Calculated properties

amorphous SiO2 slab carrying 4.1 F atoms per nm² of surface, etch step (*O)2SiF2 + COF2(g) → (*O)SiF3 + *OCOF (COF2 breaking the Si-O back bond; once the site has reacted with 1 HF), reacting Si: initial d(Si-F) = 1.56, 1.57 Å, d(Si-O) = 1.60, 1.60 Å, 1.60 Å bond broken, 1.45 nm² supercell by transition-state theory on HSE06-D3(BJ)//r²SCAN+rVV10 with a CCSD(T) cluster correction (remark: r2SCAN+rVV10 missed its lab check on barriers; one patch of a glass that a learned potential made; one site of one small amorphous model; the surface is metastable, as it has a lower form) -> common logarithm of the rate in s⁻¹ per empty site for crossing the barrier from the gas at 1 Torr and 25 °C -31.4, common logarithm of the rate in s⁻¹ per empty site for crossing the barrier from the gas at 1 Torr and 250 °C -17.8, common logarithm of the rate in s⁻¹ per empty site for crossing the barrier from the gas at 1 Torr and 600 °C -10.3, log10 of the rate constant in s⁻¹ for reaction from the adsorbed state at 25 °C -25.6, log10 of the rate constant in s⁻¹ for reaction from the adsorbed state at 250 °C -9.9, log10 of the rate constant in s⁻¹ for reaction from the adsorbed state at 600 °C -1.5